First-principles data

formula	symmetry	method	result
rhombohedral Cs₂Eu(CO₃)₂	R3̄m	r2SCAN shifted to the HSE06 gap	n(E ⊥ c) at 589 nm 1.74; real part of the refractive index for E ∥ c at 589 nm 1.61
triclinic C₁₇H₁₅IO₂S	P1̄	r2SCAN+rVV10 shifted to the HSE06 gap	589 nm refractive index along an indicatrix axis inclined at 21° to a 1.65; n (λ = 589 nm, E at 28° to b) 1.97; n (λ = 589 nm, E at 24° to c) 2.34
C8H3Cl2FN2	P21/c	r2SCAN+rVV10 shifted to the HSE06 gap	589 nm refractive index along an indicatrix axis inclined at 22° to a 1.64; n (λ = 589 nm, E at 31° to c) 2.07; index of refraction along b at a wavelength of 589 nm 2.19
rhombohedral NaTlBr₂	R3̄m	r2SCAN+rVV10 shifted to the HSE06 gap	n(E ⊥ c) at 589 nm 2.03; real part of the refractive index for E ∥ c at 589 nm 2.11